Calculated properties

Formula; Symmetry; Theory; E_f [eV per atom]; expt.
Nb4NiSi; I422; r2SCAN meta-GGA; -0.4; -
CaZn13; Fm-3c; r2SCAN meta-GGA; -0.2; formation enthalpy -240 kJ/mol (D23)
Ti4Pd3Cu4; Immm; r2SCAN meta-GGA; -0.3; -
triclinic Zr4Li3F19; P-1; r2SCAN meta-GGA; -3.8; -
hexagonal PdCaP; P-6m2; r2SCAN meta-GGA; -1.1; -
monoclinic AuPdSe4; P2/m; r2SCAN meta-GGA; -0.2; -
trigonal PtRaTeO6; P312; r2SCAN meta-GGA; -1.5; -
tetragonal Cu2AgSiSe4; I-42m; r2SCAN meta-GGA; -0.3; -